First-principles data

Compound, Case, Functional, Remark, Segregation energy from an interstitial site in bulk NiAl (negative if bound) [eV]
interstitial O at the asymmetric 52.2° grain boundary (3 -4 0)/(2 -11 10) (Σ75) in CsCl-type NiAl, "site ranked 73 of 141 from the most stable by a learned potential, 0.81 solute atoms per nm²", PBEsol, "not checked against measurements; counted from an added atom in the bulk, though it's lower there on a host's site; it moved off that site as it relaxed; may depend on the cell's size", -1.33